Calculated properties

According to r²SCAN, an O atom (bonded to 1 In, 2 Ga and 1 Zn; to 2 Ga and 1 Zn without the defect; 3.72 Å from the defect) at an O vacancy (charge +2; the missing O was bonded to 2 In, 1 Ga and 1 Zn; nearest metals Ga at 2.1 Å, In at 2.2 Å, In at 2.7 Å, Zn at 2.9 Å and Ga at 3.1 Å) in reduced-density amorphous InGaZnO4 (ρ = 4.75 g cm⁻³) (remark: not checked against measurements; a learned potential made the glass; includes a lasting rearrangement of the glass; without the cell's charged background, about 0.2 eV higher per unit of positive charge; with the core hole its sign may differ) has an O 1s binding energy shift without final-state effects, relative to the O average in the defect-free film of 0.41 eV and an initial-state contribution to the O 1s binding energy shift, referenced to the same atom with no defect present of -0.10 eV.